Calculated properties

Ag2SnTeSe2 (Cmc21), Al on Sn's site by HSE06 → acceptor level (-1/0) above E_v 0.07 eV, acceptor level (-1/0) below E_c 0.68 eV
AgGaSiS4 (I-4), Ga on Ag's site, in the growth that favours it most by r²SCAN with HSE06 band edges → defect formation energy of the +2 charge state for E_F at the valence band edge -1.67 eV, defect formation energy of the +1 charge state for E_F at the valence band edge -0.09 eV, defect formation energy of the 0 charge state for E_F at the valence band edge 1.69 eV, defect formation energy of the -1 charge state for E_F at the valence band edge 5.39 eV, defect formation energy of the -2 charge state for E_F at the valence band edge 7.97 eV, defect formation energy of the -3 charge state for E_F at the valence band edge 11.85 eV
β-NiB4O7(1 0 0) slab, terminated by O over B by r²SCAN+U → out-of-plane displacement of outer oxygen atoms (positive away from the slab centre) 0.06 Å
C9H4MnN2O4 (P2_1/c) by HSE06 → calculated monolayer band gap 3.87 eV
LaZn3As3 (Pnma), As vacancy, site 4c at 0.14 0.25 0.57, in the growth that favours it most by r²SCAN with HSE06 band edges (remark: further charges may be stable) → defect formation energy of the +1 charge state for E_F at the valence band edge 1.19 eV, defect formation energy of the 0 charge state for E_F at the valence band edge 1.63 eV
CuxAg1−xAlS2 (x = 0.625) (I-42d), random solid solution by HSE06 → calculated energy band gap 3.0 eV
HfSe3 (hafnium triselenide) (P2_1/m), (1 0 0) face, terminated by Se over Se and Hf, from the bulk band edges by r²SCAN+rVV10 → ionization energy 5.2 eV
BN (F-43m), C on B's site next to C on B's site by r2SCAN (remark: some electrons of C_B–C_B(-4) may be the host's own; C_B–C_B(-4) may not be converged) → transition level (-4/0) above E_v 4.91 eV
BeZnGe2N4 (I-4), substitutional manganese impurity at the zinc site (Mn_Zn) by r²SCAN with HSE06 band edges → number of unpaired electrons in the +3 charge state 2, number of unpaired electrons in the +2 charge state 3, number of unpaired electrons in the +1 charge state 4, number of unpaired electrons in the 0 charge state 5
monoclinic zirconium(IV) oxide (P2_1/c), calcium-strontium pair (Ca_Zr–Sr_Zr) by HSE06 (remark: the host may rearrange around Ca_Zr–Sr_Zr(+1); a lower state of Ca_Zr–Sr_Zr(+1) may be missing) → total magnetic moment in charge state +1 1 μB
Cd2CaP2(10-11) slab (P-3m1), terminated by Cd over P by r2SCAN → out-of-plane displacement of outer cadmium atoms (positive away from the slab centre) -0.41 Å
InNdBaO4(0 0 1) slab (P2_1/c), terminated by O over In, from the bulk band edges by r2SCAN (remark: 4f levels left out) → EA 2.0 eV